Calculated properties

Within GGA-PBE, neutral Oᵢ in Ba₂BiTaO₆ in Pm, monoclinic (calculated in a cell of 30 atoms) is found to have a largest shift of a host atom of 0.814 Å.

A neutral H interstitial in LiYNCl in R3m (28-atom cell) was studied in GGA-PBE, where its largest shift of a host atom equals 0.378 Å.

Within GGA-PBEsol, a neutral Ca interstitial in BaSrCa8 in P4/m (30-atom cell) is found to have a largest shift of a host atom of 1.464 Å.

Within GGA-PBEsol, neutral Nᵢ in CrNb₃S₆ in P6₃22, hexagonal (calculated in a cell of 40 atoms) is found to have a largest shift of a host atom of 0.891 Å.

Within GGA-PBE, neutral Seᵢ in TeSe₅ in P1, triclinic (calculated in a cell of 30 atoms) is found to have a largest shift of a host atom of 2.029 Å.

Within GGA-PBE, neutral Hᵢ in HfW₅N₆ in P-31m, trigonal (calculated in a cell of 36 atoms) is found to have a largest shift of a host atom of 0.098 Å.

Neutral Bᵢ in ThRhAl in P31m, trigonal (calculated in a cell of 27 atoms) was studied in r²SCAN, where its largest shift of a host atom equals 0.443 Å.

Within GGA-PBEsol, neutral V_{N} (next to 1 Si) in ZnSiN₂ in R3m, rhombohedral (calculated in a cell of 28 atoms) is found to have a largest shift of a host atom of 0.276 Å.

Neutral Oᵢ in Si (calculated in a cell of 32 atoms) was studied in GGA-PBEsol, where its largest shift of a host atom equals 0.403 Å.

Within r²SCAN, neutral Asᵢ in Ag₃As in P6₃/mmc, hexagonal (calculated in a cell of 24 atoms) is found to have a largest shift of a host atom of 0.800 Å.

Neutral W_{Ti} in TiW₂ in Cmmm, orthorhombic (calculated in a cell of 36 atoms) was studied in GGA-PBE, where its largest shift of a host atom equals 0.022 Å.

Within r²SCAN, a neutral O interstitial in TiNbGe4 in F222 (36-atom cell) is found to have a largest shift of a host atom of 0.369 Å.